DFT results

When the silicon nitride wet-etch step in which H2O cleaves the Si-N bond of the model cluster Si(NH2)2(OH)-N(SiH3)2 in aqueous solution (3 additional explicit water molecules, pure water, associative mechanism) is calculated with LC-ωPBE-D3(BJ)/SMD//B3LYP-D4 (remark: this method missed its lab check; probably overstates the barrier, as another protonated group would leave first; ωB97M-V's Si-N barriers are far below those from measured etch rates), the largest free energy barrier at 25 °C measured from the reactants or any preceding on- or off-pathway minimum is 78.1 kJ mol⁻¹ and the log10 of the per-bond transition state theory rate in s⁻¹ at 25 °C in pure H2O is -0.9. We ran ωB97M-V/SMD//B3LYP-D4 on the aqueous cleavage of the Si-F bond of Si(OSiH3)(OH)2-F (a cluster model of fluorinated SiO2) by OH⁻ (explicit solvation by 3 further H2O, 1 mol dm⁻³ etchant, associative mechanism as an alternative to the lowest route found) (remark: this method missed its lab check) and found that its effective activation Gibbs energy at 25 °C (maximum rise above the lowest preceding minimum, reactants included) is 59.4 kJ mol⁻¹. When Ga-As bond oxidation in an aqueous medium with H2O2 as the oxidizing agent (GaAs represented by a Ga(OH)2(H2O)-AsH2 cluster) (no further explicit waters, etchant at 1 mol/L, an alternative to the lowest path found, multistep oxidation) is calculated with r²SCAN-D4/SMD//B3LYP-D4 (remark: this method missed its lab check; the metal has fewer neighbors than in many solids, so may react far more easily than its film; the metal may hold too few waters; ωB97M-V's barriers on metals are below measured ones), the effective activation Gibbs energy at 25 °C (maximum rise above the lowest preceding minimum, reactants included) is 65.8 kJ mol⁻¹. When the aqueous cleavage of the Si-H bond of Si(SiH3)(PH2)(OH)-H (a cluster model of silicon with phosphorus) by HF (explicit solvation by 3 further H2O, 1 mol dm⁻³ etchant, associative mechanism as an alternative to the lowest route found) is calculated with ωB97M-V/SMD//B3LYP-D4 (remark: this method missed its lab check; a structure keeps a stray imaginary mode), the effective activation Gibbs energy at 25 °C (maximum rise above the lowest preceding minimum, reactants included) is 71.6 kJ mol⁻¹. When the aqueous cleavage of the Si-O bond of SiF3-OB(OH)2 (a cluster model of borosilicate glass) by HF (3 further explicit waters, etchant at 1 mol/L, associative path) is calculated with ωB97M-V/SMD//B3LYP-D4 (remark: this method missed its lab check), the effective activation Gibbs energy at 25 °C (maximum rise above the lowest preceding minimum, reactants included) is 29.7 kJ mol⁻¹, the log10 k (Eyring, per bond, k in s⁻¹, 25 °C, 1 M etchant) is 7.6 and the log k_2 (Eyring, per bond, k_2 in M⁻¹ s⁻¹, 25 °C, infinite dilution) is 7.6. When the aqueous cleavage of the Si-F bond of Si(OSiH3)2(OH)-F (a cluster model of fluorinated SiO2) by water (3 additional explicit water molecules, pure water, associative pathway, not the lowest one found) is calculated with r²SCAN-D4/SMD//B3LYP-D4 (remark: this method missed its lab check), the effective activation Gibbs energy at 25 °C (maximum rise above the lowest preceding minimum, reactants included) is 63.5 kJ mol⁻¹. We ran ωB97M-V/SMD//B3LYP-D4 on the reaction of the silicon oxynitride model cluster Si(NH2)(OH)2-OSiH3 with H3PO4 in water to break the Si–O bond (3 additional explicit H₂O, etchant at 1 mol L⁻¹, associative reaction path) (remark: this method missed its lab check; probably overstates the barrier, as another protonated group would leave first) and found that its effective activation Gibbs energy at 25 °C (maximum rise above the lowest preceding minimum, reactants included) is 67.5 kJ mol⁻¹, its log10 k (Eyring, per bond, k in s⁻¹, 25 °C, 1 M etchant) is 1.0 and its log k_2 (Eyring, per bond, k_2 in M⁻¹ s⁻¹, 25 °C, infinite dilution) is 7.3. We ran r²SCAN-D4/SMD//B3LYP-D4 on the rupture of the Si–N linkage upon HF2⁻ attack on Si(NH2)(OH)2–NHSiH3 (a molecular model of silicon nitride) in aqueous media (3 additional explicit H₂O, etchant at 1 mol L⁻¹, associative reaction path) (remark: this method missed its lab check; probably overstates the barrier, as another protonated group would leave first; ωB97M-V's Si-N barriers are far below those from measured etch rates) and found that its effective activation Gibbs energy at 25 °C (maximum rise above the lowest preceding minimum, reactants included) is 48.5 kJ mol⁻¹ and its log10 k (Eyring, per bond, k in s⁻¹, 25 °C, 1 M etchant) is 4.3. When the aqueous oxidation of the Si-Si bond of Si(OH)F2-SiH3 (a cluster model of silicon) by peracetic acid (3 further explicit waters, etchant at 1 mol/L, multistep oxidation) is calculated with ωB97M-V/C-PCM//B3LYP-D4 (remark: this method missed its lab check), the effective activation Gibbs energy at 25 °C (maximum rise above the lowest preceding minimum, reactants included) is 68.0 kJ mol⁻¹ and the log10 k (Eyring, per bond, k in s⁻¹, 25 °C, 1 M etchant) is 0.9. We ran r²SCAN-D4/SMD//B3LYP-D4 on the aqueous oxidation of the Si-H bond of Si(SiH3)3-H (a cluster model of silicon) by H2O2 with H3O⁺ (1 mol dm⁻³ preassociated etchant, 3 further water molecules treated explicitly, oxidation in one elementary step) (remark: this method missed its lab check) and found that its effective activation Gibbs energy at 25 °C (maximum rise above the lowest preceding minimum, reactants included) is 83.7 kJ mol⁻¹ and its log10 of the reaction rate per bond in 1/s from the Eyring equation at 25 °C with the preassociated etchant complex at 1 M is -1.9. When the aqueous-phase reaction GeH(GeH3)(SiH3)-GeH3 + HF2⁻ (Ge–Ge cleavage, SiGe cluster model) (3 extra explicit H2O, [etchant] = 1 M, direct, adduct-free alternative to the lowest pathway found) is calculated with LC-ωPBE-D3(BJ)/SMD//B3LYP-D4 (remark: this method missed its lab check; ωB97M-V's barriers for Ge and SiGe are far above those from measured etch rates), the effective activation Gibbs energy at 25 °C (maximum rise above the lowest preceding minimum, reactants included) is 179.3 kJ mol⁻¹. We ran PBE0-D3(BJ)/SMD//B3LYP-D4 on the aqueous cleavage of the Si-Si bond of Si(SiH3)F2-SiH3 (a cluster model of silicon) by HCl (3 further explicit waters, etchant at 1 mol/L, its parts already together, associative path) (remark: this method missed its lab check) and found that its effective activation Gibbs energy at 25 °C (maximum rise above the lowest preceding minimum, reactants included) is 119.8 kJ mol⁻¹ and its log10 of the reaction rate per bond in 1/s from the Eyring equation at 25 °C with the preassociated etchant complex at 1 M is -8.2. We ran ωB97M-V/C-PCM//B3LYP-D4 on the aqueous-phase reaction Si(SiH3)(SnH3)(OH)-SiH3 + HF2⁻ (Si–Si cleavage, SiGeSn cluster model) (3 additional explicit H₂O, etchant at 1 mol L⁻¹, associative reaction path) (remark: this method missed its lab check; B3LYP-D4 and ωB97M-V disagree, so the saddle may be misplaced) and found that its effective activation Gibbs energy at 25 °C (maximum rise above the lowest preceding minimum, reactants included) is 96.6 kJ mol⁻¹ and its log10 k (Eyring, per bond, k in s⁻¹, 25 °C, 1 M etchant) is -4.1. We ran PBE0-D3(BJ)/SMD//B3LYP-D4 on the Si–O bond-breaking reaction of Si(OH)2F-OSiH3 (SiO2 cluster model) in water with NH2OH as the O-nucleophile (explicit solvation by 3 further H2O, 1 mol dm⁻³ etchant, associative mechanism as an alternative to the lowest route found) (remark: this method missed its lab check) and found that its effective activation Gibbs energy at 25 °C (maximum rise above the lowest preceding minimum, reactants included) is 79.0 kJ mol⁻¹. When the silicon nitride wet-etch step in which aqueous H3O⁺ breaks the Si-N bond of the model cluster Si(NH2)2(OH)-NH2 by acid hydrolysis (explicit solvation by 3 further H2O, 1 mol dm⁻³ etchant, associative mechanism as an alternative to the lowest route found) is calculated with ωB97M-V/C-PCM//B3LYP-D4 (remark: this method missed its lab check; a structure keeps a stray imaginary mode; ωB97M-V's Si-N barriers are far below those from measured etch rates), the effective activation Gibbs energy at 25 °C (maximum rise above the lowest preceding minimum, reactants included) is 28.8 kJ mol⁻¹. We ran ωB97M-V/SMD//B3LYP-D4 on HF2⁻-mediated Ga–O bond scission in the Ga2O3 model cluster Ga(OH)F(H2O)-OGa(OH)2(H2O) in water (3 extra explicit H2O, [etchant] = 1 M, incoming ligand coordinates to the metal first) (remark: this method missed its lab check; the metal has fewer neighbors than in many solids, so may react far more easily than its film; the metal may hold too few waters; ωB97M-V's barriers on metals are below measured ones; forms with a further bridge, which can be much lower, were left out) and found that its effective activation Gibbs energy at 25 °C (maximum rise above the lowest preceding minimum, reactants included) is 37.8 kJ mol⁻¹ and its log10 k (Eyring, per bond, k in s⁻¹, 25 °C, 1 M etchant) is 6.2.